When a Zn atom (neighbours O at 1.96, 1.96 and 2.04 Å; H at 1.63 Å; nearest metal Zn at 2.96 Å; 1.63 Å from the defect) at interstitial H (charge -1; as H on metal; nearest metals Zn at 1.6 Å, Zn at 1.7 Å, In at 3.2 Å, In at 3.2 Å and Ga at 3.3 Å) in non-crystalline InGaZnO₄ is calculated with r2SCAN (remark: not checked against measurements; a learned potential made the glass; usually not the lowest form at this charge; without the cell's charged background, about 0.2 eV higher per unit of positive charge; with the core hole its sign may differ), the Zn 1s BE shift (initial state only) vs. mean Zn BE of the defect-free film is 0.17 eV and the initial-state contribution to the Zn 1s binding energy shift, referenced to the same atom with no defect present is 0.04 eV.